PBE+D3(BJ) run on ordered WS₀.₅Se₁.₅ (#31), (001)-plane biaxial strain: -0.75% finished: lowest optical phonon at the zone centre (negative if imaginary) = 27.11 cm⁻¹, mean electronic relative permittivity = 12.72, long-wavelength refractive index (mean over directions) = 3.567
r²SCAN run on ordered In₀.₇₅Ga₀.₂₅S (#65), using the In₃GaSe₄ cell parameters finished: lowest optical phonon at the zone centre (negative if imaginary) = -212.3 cm⁻¹